Calculated properties

formula & case & functional & remark & vacuum level shift ΔE$_{vac}$ due to adsorption [eV] \\
\hline
Si$_2$H$_6$ on a Si(100)-(2×1) slab whose dimer atoms each carry one F & molecular adsorption, coverage 0.85 nm⁻² & r²SCAN+rVV10 & at best metastable, as a reacted form is lower in r2SCAN+rVV10 & -0.16 \\